Task: estimate the SevenNet-l3i5 (machine-learned potential) result for K4Pd2S3O3 (Cm).
Answer: shear modulus (Hill average) 14.96 GPa, Young's modulus (Hill average) 39.88 GPa, highest zone-centre vibration of the computed cell 428.0 cm⁻¹, energy of mixing from K2PdO3 and K2PdS3 in the C2/m structure 68.84 meV/atom, Poisson's ratio (Hill average) 0.333 and longitudinal speed of sound in a polycrystal 4.118 km/s